| formula | system | method | remark | result |
|---|---|---|---|---|
| low-density amorphous InGaZnO<sub>4</sub> (4.75 g/cm³) | Zn atom (bonded to 4 O at 1.92 to 2.15 Å), undefected host, quenched structure no. 7 | HSE06 on r2SCAN geometries | such values missed their lab check; a learned potential made the glass | quadrupole coupling C_Q of ⁶⁷Zn 27.5 MHz |
| OH-terminated α-cristobalite SiO<sub>2</sub>(101), 4.9 single SiOH/nm² | reaction O-SiMe3* + SiH2Cl2 → O-SiH2Cl* + SiMe3Cl (inhibitor's displacement; following O-H* + SiMe3(NMe2) → O-SiMe3* + HNMe2; the grafted Si is bonded to one O of the surface), surface cell area 1.63 nm² | rev-vdW-DF2//r2SCAN+rVV10 | not checked against measurements; other bonds change too | reverse barrier (from the adsorbed products) 2.03 eV |